Calculated properties

T′-La438 by r2SCAN+U → modulus of rigidity 60 GPa, Young's modulus 159 GPa
Sc12AlSe16 (P-4m2) by r²SCAN → modulus of rigidity 44 GPa, Young's modulus 108 GPa
ordered Hg0.5Zn0.5Se0.75S0.25 (C2) by r2SCAN+rVV10 → modulus of rigidity 21 GPa, Young's modulus 56 GPa
PdTi39N40 (I4) by r²SCAN → modulus of rigidity 184 GPa, Young's modulus 454 GPa